Calculated properties

C1 N2 O1 Se2 (space group P212121); rev-vdW-DF2; theoretical band gap: 1.0 eV
Mo1 Nb6 Os1 (space group Pmmm); GGA-PBEsol; volume: 17 Å³ per atom
CuPbSeF (space group P4/nmm); GGA-PBEsol (remark: doubtful); electron effective mass: 0.28 electron masses
Au1 Hg1 Ni10 (space group C2/m), under +6.75% shear between [010] and [100]; r²SCAN; magnetic moment: 0.6 μB per atom
In1 Pd6 Y2 (space group P-3m1); GGA-PBEsol; volume: 18 Å³ per atom
dimanganese nitride (space group P-31m), ferromagnetic alignment; WC; density of states within about 0.2 eV of the Fermi level: 0.746 states/eV per atom; spin polarisation near the Fermi level: 8.50 %; largest spin moment on one atom: 2.028 μB; vs observed: Mn2N (ξ-Fe2N type, Pbcn): ordered moment = 1.4 μB (for Mn, 230 K, neutron diffraction)
Cl4 H2 Si2 (space group P21/c), under uniaxial strain of +1% in the [001] direction; HSE (remark: doubtful); hole mass (harmonic mean over directions): 7.169 m_e
elpasolite Cs2KAlF6; LDA (VWN); electron effective mass: 0.44 electron masses
F6 In1 Tl1 (space group R-3); SOGGA11 (remark: doubtful: it relaxed to a cell whose proportions differ from the given one's by over 8%); formation energy: -2.1 eV per atom
Ge1 La4 P1 Te2 (space group Imma), Imma-type order, 62% pairs of dissimilar atoms; r²SCAN; formation energy: -1.7 eV per atom
Mo1 O8 V3 (space group P2/m); DFT-LDA; density of states within about 0.4 eV of the Fermi level: 0.648 states/eV per atom; spin polarisation near the Fermi level: 25.18 %; largest spin moment on one atom: 0.805 μB
Ba1 Mn1 P2 V1 (space group F222); r²SCAN (remark: not the ground state; doubtful: the cell isn't fully relaxed); formation energy: -1.0 eV per atom